Simulation summary

[rVV10] Hf2SnS2Se4 (space group P3m1, trigonal), (0001) in-plane biaxial strain of +1.5%: frequency of the lowest Γ-point optical mode (negative values denote imaginary frequencies) = 17.53 cm^-1